CaZnGeO4 (Pnma, #62), Ca-site Co by the study of a defect (r²SCAN, against HSE06's band edges) → defect formation energy (DFE) with E_F at the center of the band gap, under defect-favoring growth conditions 0.78 eV
SrCoAl4 (Pmma, #51) by r²SCAN → formation energy per atom -0.36 eV atom⁻¹